Simulation summary

Calculations on an H atom (neighbours Ga at 1.57 Å (which has 3 O); nearest O at 2.71 and 2.86 Å) at an O vacancy holding one H (charge +1; as H on metal; the missing O was bonded to 2 In and 1 Ga; nearest metals Ga at 1.8 Å, In at 2.6 Å, In at 2.6 Å, Ga at 2.9 Å and In at 3.6 Å) in amorphous In-Ga oxide (In:Ga = 3:1) with HSE06 on r²SCAN geometries (remark: such values missed their lab check, which had only other elements; a learned potential made the glass) yield a quadrupole coupling C_Q of ²H of 0.071 MHz and a field-gradient asymmetry η of 0.15.

With HSE06 on r²SCAN geometries, we obtain for an H atom (neighbours In at 1.78 Å (which has 4 O), In at 2.14 Å (5 O); nearest O at 2.61 and 2.83 Å) at an O vacancy holding two H (charge 0; as two H on metals; the missing O was bonded to 2 In and 2 Zn; nearest metals In at 1.9 Å, In at 2.2 Å, Zn at 2.3 Å, Zn at 2.3 Å and Ga at 3.4 Å) in low-density amorphous InGaZnO4 (5.24 g/cm³) (remark: such values missed their lab check, which had only other elements; a learned potential made the glass) a quadrupole coupling C_Q of ²H of 0.053 MHz and a field-gradient asymmetry η of 0.35.

Calculations on an H atom (neighbours Ga at 1.69 Å (which has 3 O), Ga at 1.77 Å (3 O); nearest O at 2.50 and 2.57 Å) at an O vacancy holding one H (charge +1; as H on metal; the missing O was bonded to 3 Ga; nearest metals Ga at 1.7 Å, Ga at 1.9 Å, Ga at 2.0 Å, Zn at 3.5 Å and Zn at 3.5 Å) in amorphous In-Ga-Zn oxide (In:Ga:Zn = 1:3:2) with LAK on r²SCAN geometries (remark: such values missed their lab check, which had only other elements; a learned potential made the glass) yield a quadrupole coupling C_Q of ²H of 0.072 MHz and a field-gradient asymmetry η of 0.20.

Calculations on an H atom (neighbours In at 1.84 Å (which has 6 O), In at 2.02 Å (6 O), In at 2.18 Å (5 O); nearest O at 2.36 and 2.38 Å) at interstitial H (charge -1; as H on metal; nearest metals In at 1.8 Å, In at 2.0 Å, In at 2.2 Å, In at 3.0 Å and In at 3.4 Å) in amorphous form of In2O3 with r²SCAN (remark: such values missed their lab check, which had only other elements; a learned potential made the glass; usually not the lowest form at this charge; includes a lasting rearrangement of the glass) yield a quadrupole coupling C_Q of ²H of 0.047 MHz and a field-gradient asymmetry η of 0.81.

Calculations on an H atom (of a hydroxyl; nearest O at 0.971 and 2.50 Å; its O has Zn at 1.94 Å (which has 4 O), In at 2.15 Å (5 O)) at an O vacancy holding two H (charge +2; as one H on metal and a hydroxyl; the missing O was bonded to 1 In, 1 Ga and 2 Zn; nearest metals Ga at 1.8 Å, Zn at 2.1 Å, In at 2.5 Å, Zn at 2.9 Å and Zn at 3.5 Å) in amorphous phase of In-Ga-Zn-O with 4:2:3 cation stoichiometry with LAK on r²SCAN geometries (remark: such values missed their lab check, which had only other elements; a learned potential made the glass) yield a quadrupole coupling C_Q of ²H of 0.291 MHz and a field-gradient asymmetry η of 0.04.

With HSE06 on r²SCAN geometries, we obtain for an H atom (neighbours Zn at 1.78 Å (which has 3 O), In at 1.91 Å (4 O); nearest O at 2.67 and 2.74 Å) at an O vacancy holding one H (charge +1; as H on metal; the missing O was bonded to 1 In and 3 Zn; nearest metals In at 2.0 Å, Zn at 2.1 Å, Zn at 2.2 Å, Zn at 2.7 Å and Zn at 3.2 Å) in amorphous phase of In-Ga-Zn-O with 3:1:1 cation stoichiometry (remark: such values missed their lab check, which had only other elements; a learned potential made the glass) a quadrupole coupling C_Q of ²H of 0.063 MHz and a field-gradient asymmetry η of 0.11.

Calculations on an H atom (neighbours Ga at 1.55 Å (which has 3 O), Ga at 2.04 Å (4 O); nearest O at 2.40 and 2.53 Å) at interstitial H (charge -1; as H on metal; nearest metals Ga at 1.5 Å, Ga at 2.0 Å, Ga at 3.2 Å, Zn at 3.3 Å and Ga at 3.6 Å) in amorphous Ga-Zn mixed oxide with a molar Ga-to-Zn ratio of 5:1 with r²SCAN (remark: such values missed their lab check, which had only other elements; a learned potential made the glass; usually not the lowest form at this charge; includes a lasting rearrangement of the glass) yield a quadrupole coupling C_Q of ²H of 0.080 MHz and a field-gradient asymmetry η of 0.24.

Calculations on an H atom (neighbours Zn at 1.66 Å (which has 3 O), Zn at 1.88 Å (4 O); nearest O at 2.56 and 2.57 Å) at interstitial H (charge -1; as H on metal; nearest metals Zn at 1.7 Å, Zn at 1.9 Å, Zn at 2.3 Å, Zn at 2.8 Å and Zn at 3.0 Å) in amorphous Ga-Zn mixed oxide with a molar Ga-to-Zn ratio of 1:1 with HSE06 on r²SCAN geometries (remark: such values missed their lab check, which had only other elements; a learned potential made the glass; usually not the lowest form at this charge; includes a lasting rearrangement of the glass) yield a quadrupole coupling C_Q of ²H of -0.036 MHz and a field-gradient asymmetry η of 0.85.